| formula | space group | case | method | calculated band gap [eV] |
|---|---|---|---|---|
| Hf₂ZrTiS₈ | #10 | +3% uniaxial strain along [010] | HSE06 | 1.15 |